a tin monosulfide(130) slab (Cmc2₁, orthorhombic) (S termination above Sn) was studied in r2SCAN+rVV10, where its outer atoms move out from slab middle (S) equals -0.04 Å.